Simulation summary

r²SCAN gives a (10-15) ruthenium grain boundary (form 2) containing an interstitial carbon impurity at position 2 a volume expansion per unit boundary area of 0.367 Å and a specific resistance AR of 0.651 fΩ m².

r²SCAN predicts that a vacancy-containing Ru (20-23) grain boundary (large-volume Ru site vacant) has a volume expansion per unit boundary area of 0.548 Å and a specific resistance AR of 0.697 fΩ m².

r²SCAN predicts that the Σ3(111) GB in Cu with a vacancy at the large-volume site and S substituting for Cu at the small-volume site, in a 4× supercell has a volume expansion per unit boundary area of 0.954 Å and a specific resistance AR of 0.755 fΩ m².